Calculated properties

1. BH3(ads) → BH2(ads) + H(ads) on Ru(0001) at an O precoverage of 11.8 nm⁻², surface cell area 1.02 nm²: r2SCAN+rVV10//rev-vdW-DF2 (remark: the same calculation in rev-vdW-DF2 missed its lab check on clean surfaces' barriers; any barrier to entering the layer is left out) apparent activation barrier, referenced to the gas-phase reactant -1.62 eV
2. elementary step AlH(CH3)2* → Al(CH3)2* + H* on IrAl(110) (Al/Ir termination, Cl precoverage 7.8 nm⁻²), surface cell area 1.02 nm²: rev-vdW-DF2 (remark: this method missed its lab check on clean surfaces' barriers; the saddle has no imaginary mode on a rigid slab; the layer rearranges into a higher form than its reference, and a lower one may exist; any barrier to entering the layer is left out; the saddle is mainly another motion than the bond's breaking) apparent activation barrier, referenced to the gas-phase reactant -1.65 eV
3. elementary step CH3OH* → CH3O* + H* on CO-covered Rh(211) with 9.4 preadsorbed CO per nm², surface cell area 1.07 nm²: rev-vdW-DF2 (remark: this method missed its lab check on clean surfaces' barriers; the layer rearranges into a higher form than its reference, and a lower one may exist; any barrier to entering the layer is left out) apparent activation barrier, referenced to the gas-phase reactant 0.13 eV
4. the reaction CH3OH* → CH2OH* + H* on Mo(321) precovered with 2.7 CH2CHCH2 per nm², 1.11 nm² cell: r2SCAN+rVV10//rev-vdW-DF2 (remark: the same calculation in rev-vdW-DF2 missed its lab check on clean surfaces' barriers; the layer rearranges into a higher form than its reference, and a lower one may exist; any barrier to entering the layer is left out) apparent activation barrier, referenced to the gas-phase reactant -0.11 eV
5. the reaction Ir(cod)(Cp)* → Ir(cyclo[CCH2CH2CHCHCH2CH2CH])(Cp)* + H* on Ir(211), cod: 1,5-cyclooctadiene: optB88-vdW//rev-vdW-DF2 (remark: the same calculation in rev-vdW-DF2 missed its lab check; the barrier may be far too high, as the path may not begin at the reactant's lowest pose) apparent activation barrier, referenced to the gas-phase reactant -2.83 eV
6. the reaction CH4* → CH3* + H* on Al-terminated γ-TiAl(110) precovered with 10.2 CH3 per nm², 1.37 nm² cell: rev-vdW-DF2 (remark: this method missed its lab check on clean surfaces' barriers; the layer has a lower arrangement that the search missed; the surface itself rearranges; counts from the reactant's rearranged layer; may include a further rebuilding of the surface) apparent activation barrier, referenced to the gas-phase reactant 2.12 eV, transition-state energy relative to that on the clean surface, both referenced to the gas phase 0.74 eV
7. ScI3* → ScI2* + I* on Sc-precovered Al/Sc-terminated Al3Sc(111) (10.3 Sc/nm²), surface cell area 1.16 nm²: optB88-vdW//rev-vdW-DF2 (remark: the same calculation in rev-vdW-DF2 missed its lab check on clean surfaces' barriers; the saddle has no imaginary mode on a rigid slab) apparent activation barrier, referenced to the gas-phase reactant -4.32 eV, transition-state energy relative to that on the clean surface, both referenced to the gas phase -1.38 eV
8. reaction Ni(dmap)2* → Ni(CH3N(CH3)CHCH(CH3)O)(dmap)* + H* on Ni/Si-terminated NiSi(111) precovered with 2.6 N(CH3)2 per nm², 1.54 nm² cell, dmap: 1-dimethylamino-2-propoxide: optB88-vdW//rev-vdW-DF2 (remark: the same calculation in rev-vdW-DF2 missed its lab check on clean surfaces' barriers; the layer rearranges into a higher form than its reference, and a lower one may exist; any barrier to entering the layer is left out) apparent activation barrier, referenced to the gas-phase reactant -0.81 eV
9. reaction AlH3(N(CH3)3)* → AlH3* + N(CH3)3* on Al-terminated RuAl(100) precovered with 22.3 Ru per nm², surface cell area 1.07 nm²: rev-vdW-DF2 (remark: this method missed its lab check on clean surfaces' barriers; the layer has a lower arrangement that the search missed; the program warned about an electronic state; the layer is metastable) apparent activation barrier, referenced to the gas-phase reactant -3.99 eV, transition-state energy relative to that on the clean surface, both referenced to the gas phase -2.63 eV
10. SiH4* → SiH3* + H* on F-precovered, Si-terminated tetragonal MoSi2(112) (16.9 F/nm²), surface cell area 1.24 nm²: RPBE//rev-vdW-DF2 (remark: the layer has a lower arrangement that the search missed; the surface itself rearranges; the layer rearranges into a higher form than its reference, and a lower one may exist; may include a further rebuilding of the surface) apparent activation barrier, referenced to the gas-phase reactant 2.49 eV, transition-state energy relative to that on the clean surface, both referenced to the gas phase 1.79 eV
11. the reaction HI* → H* + I* on Si-terminated NbSi2(10-12) precovered with 7.8 F per nm², 1.53 nm² cell: rev-vdW-DF2 (remark: this method missed its lab check on clean surfaces' barriers; the layer has a lower arrangement that the search missed; the barrier may be too high, as the path starts above the reactants' lowest state; the surface itself rearranges; counts from the reactant's rearranged layer; the top may be too high, as its layer is in a higher form than the reactant's; any barrier to entering the layer is left out) apparent activation barrier, referenced to the gas-phase reactant 0.23 eV
12. dissociation of adsorbed Si2Cl6 into adsorbed SiCl2SiCl3 and adsorbed Cl on the Si-terminated (011) surface of IrSi (b < a < c setting) precovered with 5.1 F per nm², surface cell area 1.57 nm²: RPBE//rev-vdW-DF2 (remark: the saddle has no imaginary mode on a rigid slab) apparent activation barrier, referenced to the gas-phase reactant 3.05 eV
13. SiH2Cl2* → SiH2Cl* + Cl* on O-precovered, Si-terminated tetragonal WSi2(112) (12.9 O/nm²), surface cell area 1.24 nm²: RPBE//rev-vdW-DF2 (remark: the barrier may be too high, as the path starts above the reactants' lowest state; the surface itself rearranges; the layer rearranges into a higher form than its reference, and a lower one may exist; may include a further rebuilding of the surface) apparent activation barrier, referenced to the gas-phase reactant 3.05 eV
14. elementary step Co(CH2CHCH2)(CO)3* → Co(CH2CHCH)(CO)3* + H* on CoSi(100) (Co/Si termination, Cl precoverage 6.4 nm⁻²), surface cell area 1.56 nm²: r2SCAN+rVV10//rev-vdW-DF2 (remark: the same calculation in rev-vdW-DF2 missed its lab check on clean surfaces' barriers; the barrier may be too high, as the path starts above the reactants' lowest state; the surface itself rearranges; the layer rearranges into a higher form than its reference, and a lower one may exist; any barrier to entering the layer is left out; the slab's lower magnetic state isn't used) apparent activation barrier, referenced to the gas-phase reactant -0.06 eV
15. SiH3N(CH3)2* → SiH2N(CH3)2* + H* on CsCl-type RuSi(110), Ru/Si termination, 2.1 C(CH2)3 per nm² precoverage, 0.97 nm² cell, tmm: trimethylenemethane: r2SCAN+rVV10//rev-vdW-DF2 (remark: the same calculation in rev-vdW-DF2 missed its lab check on clean surfaces' barriers) apparent activation barrier, referenced to the gas-phase reactant -1.62 eV, transition-state energy relative to that on the clean surface, both referenced to the gas phase 0.54 eV
16. the reaction Co(CH2CHCH2)(CO)3* → Co(CO)3* + CH2CHCH2* on Co/Si-terminated CoSi2(110): RPBE//rev-vdW-DF2 (remark: the path may rise further; only an estimate, as no saddle converged; further bonds break past the saddle) apparent activation barrier, referenced to the gas-phase reactant 0.31 eV
17. AlH(CH3)2(a) → Al(CH3)2(a) + H(a) on Al-terminated Al3Ti(110) predosed to a coverage of 8.6 Br atoms/nm², surface cell area 1.4 nm²: r2SCAN+rVV10//rev-vdW-DF2 (remark: the same calculation in rev-vdW-DF2 missed its lab check on clean surfaces' barriers; the layer has a lower arrangement that the search missed; the surface itself rearranges; counts from the reactant's rearranged layer; may include a further rebuilding of the surface; a lower path, on which other bonds change too, may exist; any barrier to entering the layer is left out) apparent activation barrier, referenced to the gas-phase reactant -0.53 eV
18. TaBr5(a) → TaBr4(a) + Br(a) on Si-terminated TaSi2(10-12) predosed to a coverage of 7.9 Cl atoms/nm², surface cell area 1.53 nm²: optB88-vdW//rev-vdW-DF2 (remark: the same calculation in rev-vdW-DF2 missed its lab check on clean surfaces' barriers; the surface itself rearranges; counts from the reactant's rearranged layer; the top may be too high, as its layer is in a higher form than the reactant's; may include a further rebuilding of the surface) apparent activation barrier, referenced to the gas-phase reactant 0.45 eV